rutile TiO2, clean (110) surface, ordered monolayer of the carboxylic acid C7HF5O2 (R-COOH → RCOO* + H*, R = pentafluorophenyl, H* on a surface anion), 3.49 molecules/nm², 2 per cell | optB88-vdW on rev-vdW-DF2 geometries (remark: not checked against measurements; sensitive to the slab's thickness) | reaction energy per molecule relative to the uncoated surface and gas-phase molecules (negative = favorable) -2.29 eV
bare (110)-oriented RuAl surface, ordered monolayer of the carboxylic acid C19H38O2 (R-COOH → RCOO* + ½ H2, R = octadecyl), 5.32 molecules/nm², 2 per cell | r2SCAN+rVV10 on rev-vdW-DF2 geometries (remark: not checked against measurements; r2SCAN+rVV10's magnetism here may be an artefact) | reaction energy per molecule relative to the uncoated surface and gas-phase molecules (negative = favorable) -2.93 eV | substrate workfunction (WF) before SAM deposition 4.81 eV